Computed values

FrGaSeS (space group P-1)
functional: r2SCAN+rVV10 shifted to the HSE06 gap
n∞: 2.09
high-frequency dielectric constant ε∞: 4.37
index of refraction n for 589 nm light: 2.17
Δn (long-wavelength limit): 0.143
refractive-index anisotropy at 589 nm: 0.162
Abbe no.: 18

Na₂TlLaBr₆ (space group R3)
functional: r2SCAN shifted to the HSE06 gap + SOC
n∞: 1.81
high-frequency dielectric constant ε∞: 3.26
index of refraction n for 589 nm light: 1.85
Δn (long-wavelength limit): 0.019
refractive-index anisotropy at 589 nm: 0.021
Abbe no.: 28

LiUN₂ (space group I4₁/amd)
functional: r2SCAN shifted to the HSE06 gap
n∞: 2.66
high-frequency dielectric constant ε∞: 7.08
index of refraction n for 589 nm light: 2.91
Δn (long-wavelength limit): 0.004
refractive-index anisotropy at 589 nm: 0.092
E_onset (direct absorption, α = 1/μm): 2.57 eV

Ba₃NiON₂ (space group P4/mmm)
functional: r2SCAN shifted to the HSE06 gap
n∞: 2.44
high-frequency dielectric constant ε∞: 5.95
index of refraction n for 589 nm light: 3.02
Δn (long-wavelength limit): 0.285
refractive-index anisotropy at 589 nm: 0.302
E_onset (direct absorption, α = 1/μm): 2.14 eV

MnNb₃O₆ (space group C2/m)
functional: r2SCAN+U shifted to the HSE06 gap
n∞: 3.89
high-frequency dielectric constant ε∞: 15.1
index of refraction n for 589 nm light: 2.55
Δn (long-wavelength limit): 0.774
refractive-index anisotropy at 589 nm: 0.658
E_onset (direct absorption, α = 1/μm): 0.74 eV

Tl₂AgUSe₄ (space group P2/m)
functional: r2SCAN+rVV10 shifted to the HSE06 gap
n∞: 3.36
high-frequency dielectric constant ε∞: 11.3
index of refraction n for 589 nm light: 3.73
Δn (long-wavelength limit): 0.496
refractive-index anisotropy at 589 nm: 0.792
E_onset (direct absorption, α = 1/μm): 0.98 eV

AgPO3 (space group P21/c)
functional: r2SCAN shifted to the HSE06 gap
n∞: 1.73
high-frequency dielectric constant ε∞: 2.99
index of refraction n for 589 nm light: 1.75
Δn (long-wavelength limit): 0.026
refractive-index anisotropy at 589 nm: 0.028
Abbe no.: 54

Li₄(OH)₃I (space group P2₁/m)
functional: r2SCAN shifted to the HSE06 gap
n∞: 1.61
high-frequency dielectric constant ε∞: 2.58
index of refraction n for 589 nm light: 1.63
Δn (long-wavelength limit): 0.021
refractive-index anisotropy at 589 nm: 0.021
Abbe no.: 36